1. Li2AuGa (F-43m): PBEsol (remark: not checked against measurements) specific Sharvin conductance, (001) plane 0.860 ×10¹⁵ S/m², specific Sharvin conductance, (110) plane 0.835 ×10¹⁵ S/m², specific Sharvin conductance, (111) plane 0.849 ×10¹⁵ S/m², mean ballistic G/A, averaged over all planes 0.847 ×10¹⁵ S/m²